{"formula": "Cu3TlRb4F12", "sg": "Im-3m", "xc": "r²SCAN+U", "mean Bader charge on rubidium atoms [e]": 0.90, "mean Bader charge on thallium atoms [e]": 1.43, "mean Bader charge on copper atoms [e]": 1.43, "mean Bader charge on fluorine atoms [e]": -0.78}
{"formula": "Cu14RhMn", "sg": "Amm2", "xc": "r2SCAN meta-GGA", "mean Bader charge on manganese atoms [e]": 0.73, "mean Bader charge on rhodium atoms [e]": -0.59, "mean Bader charge on copper atoms [e]": -0.01}
{"formula": "C28H32B2N8O2S4U", "sg": "P-1", "xc": "r²SCAN+rVV10", "mean Bader charge on sulfur atoms [e]": -0.18}
{"formula": "AlCo6Si", "sg": "P4/mmm", "xc": "r2SCAN meta-GGA", "mean Bader charge on cobalt atoms [e]": -0.37, "mean Bader charge on aluminum atoms [e]": 1.96, "mean Bader charge on silicon atoms [e]": 0.23}
{"formula": "UPaK2Te4", "sg": "P2/m", "xc": "r²SCAN+rVV10", "mean Bader charge on potassium atoms [e]": 0.79, "mean Bader charge on protactinium atoms [e]": 1.76, "mean Bader charge on uranium atoms [e]": 1.65, "mean Bader charge on tellurium atoms [e]": -1.25}
{"formula": "SrSbO2F", "sg": "P21/m", "xc": "r2SCAN meta-GGA", "mean Bader charge on strontium atoms [e]": 1.68, "mean Bader charge on antimony atoms [e]": 1.89, "mean Bader charge on oxygen atoms [e]": -1.35, "mean Bader charge on fluorine atoms [e]": -0.87}
{"formula": "Au4Pd5Fe", "sg": "P4/mmm", "xc": "r2SCAN meta-GGA", "mean Bader charge on iron atoms [e]": 0.77, "mean Bader charge on palladium atoms [e]": -0.08, "mean Bader charge on gold atoms [e]": -0.10}
{"formula": "half-Heusler SnPtTi", "sg": "F-43m", "xc": "r2SCAN meta-GGA", "mean Bader charge on titanium atoms [e]": 1.54, "mean Bader charge on platinum atoms [e]": -1.91, "mean Bader charge on tin atoms [e]": 0.37}